Computed values

compound  symmetry  system  theory  remark  result
CoSi2  Fm-3m  fluorite-type structure, in shear on (001) along [100], other stresses relaxed  DFT-PBEsol  past the first instability in r2SCAN  true stress in shear at 21% strain 9.63 GPa; true stress in shear at 24.5% strain 10.7 GPa; true stress in shear at 27.1% strain 11.8 GPa; true stress in shear at 28% strain 11.7 GPa; true stress in shear at 28.9% strain 11.3 GPa; true stress in shear at 29.8% strain 10.8 GPa
NiAl  Pm-3m  in shear on (112) along [-1-11], other stresses relaxed  DFT-PBEsol  -  true stress in shear at 21% strain 6.03 GPa; true stress in shear at 24.5% strain 6.72 GPa; true stress in shear at 28% strain 7.21 GPa; true stress in shear at 31.5% strain 7.82 GPa; true stress in shear at 35% strain 8.05 GPa; true stress in shear at 38.5% strain 8.33 GPa
Mo (molybdenum)  Im$\bar{3}$m  fully relaxed (110)[001] shear deformation  DFT-r2SCAN  -  true stress in shear at 1.4% strain 1.41 GPa; true stress in shear at 3.5% strain 3.62 GPa; true stress in shear at 7% strain 7.29 GPa; true stress in shear at 10.5% strain 10.6 GPa; true stress in shear at 14% strain 13.7 GPa; true stress in shear at 17.5% strain 16.2 GPa
GaN  P63mc  wurtzite structure, under a constant hydrostatic pressure of 8 GPa, in shear on (0001) along [1-100], other stresses relaxed, stress and strain counted from the hydrostatic state  RPBE  -  true stress in shear at 1.4% strain 1.23 GPa; true stress in shear at 3.5% strain 3.06 GPa; true stress in shear at 7% strain 6.01 GPa; true stress in shear at 10.5% strain 8.77 GPa; true stress in shear at 14% strain 11.3 GPa; true stress in shear at 17.5% strain 13.4 GPa
Si (elemental silicon)  Fd$\bar{3}$m  ordered alloy with boron at a site fraction x = 1/32 on the silicon sublattice, cell formula Si$_{31}$B, SG I$\bar{4}$3m, charge 0, shear plane (111), shear direction [11$\bar{2}$], other σ$_{ij}$ = 0  DFT-PBEsol  -  true stress in shear at 1.4% strain 0.65 GPa; true stress in shear at 3.5% strain 1.62 GPa; true stress in shear at 7% strain 3.14 GPa; true stress in shear at 10.5% strain 4.52 GPa; true stress in shear at 14% strain 5.53 GPa; true stress in shear at 17.5% strain 6.19 GPa
SiO$_{2}$ (silicon dioxide)  P3$_{1}$21  alpha-quartz form, pure shear stress on (01$\bar{1}$1) along [$\bar{1}$2$\bar{1}$$\bar{3}$], cell otherwise relaxed  RPBE  the indices depend on the axes' setting, which may be turned 180° about c from the usual one  true stress in shear at 21% strain 7.51 GPa; true stress in shear at 24.5% strain 8.89 GPa; true stress in shear at 28% strain 10.2 GPa; true stress in shear at 31.5% strain 11.4 GPa; true stress in shear at 33.2% strain 12.0 GPa
WSi$_{2}$ (tungsten silicide)  I4/mmm  C11b-type structure, fully relaxed shear deformation in the (110)[1$\bar{1}$1] system  RPBE  -  true stress in shear at 1.4% strain 2.56 GPa; true stress in shear at 3.5% strain 6.33 GPa; true stress in shear at 7% strain 12.1 GPa; true stress in shear at 10.5% strain 17.1 GPa; true stress in shear at 14% strain 21.1 GPa; true stress in shear at 17.5% strain 24.0 GPa
GaAs (gallium(III) arsenide)  F$\bar{4}$3m  ordered alloy with antimony at a site fraction x = 1/8 on the arsenic sublattice, cell formula Ga$_{8}$As$_{7}$Sb, SG F$\bar{4}$3m, charge 0, shear plane (111), shear direction [11$\bar{2}$], other σ$_{ij}$ = 0  DFT-r2SCAN  -  true stress in shear at 21% strain 5.17 GPa; true stress in shear at 24.5% strain 5.49 GPa; true stress in shear at 28% strain 5.69 GPa; true stress in shear at 31.5% strain 5.74 GPa; true stress in shear at 35% strain 5.73 GPa; true stress in shear at 38.5% strain 5.73 GPa
InP  F-43m  under a constant hydrostatic tension of 2 GPa, in shear on (111) along [11-2], other stresses relaxed, stress and strain counted from the hydrostatic state  RPBE  -  true stress in shear at 1.4% strain 0.33 GPa; true stress in shear at 3.5% strain 0.81 GPa; true stress in shear at 7% strain 1.54 GPa; true stress in shear at 10.5% strain 2.17 GPa; true stress in shear at 14% strain 2.72 GPa; true stress in shear at 17.5% strain 3.19 GPa
LiTaO$_{3}$ (lithium metatantalate)  R3c  LiNbO$_{3}$-type crystal, [0$\bar{1}$11] shear loading on (01$\bar{1}$2), cell otherwise free to relax  RPBE  -  true stress in shear at 1.4% strain 1.07 GPa; true stress in shear at 3.5% strain 2.67 GPa; true stress in shear at 7% strain 5.29 GPa; true stress in shear at 10.5% strain 7.56 GPa; true stress in shear at 12.2% strain 8.30 GPa; true stress in shear at 12.9% strain 8.42 GPa
BAs (boron monoarsenide)  F$\bar{4}$3m  fully relaxed (111)[11$\bar{2}$] shear deformation  DFT-r2SCAN  -  true stress in shear at 42% strain 21.1 GPa; true stress in shear at 45.5% strain 21.0 GPa; true stress in shear at 49% strain 21.1 GPa
AlN  P63mc  wurtzite structure, in shear on (10-11) along [-12-10], other stresses relaxed  DFT-r2SCAN  -  true stress in shear at 21% strain 22.0 GPa; true stress in shear at 24.5% strain 23.2 GPa; true stress in shear at 26.2% strain 23.2 GPa; true stress in shear at 28% strain 21.9 GPa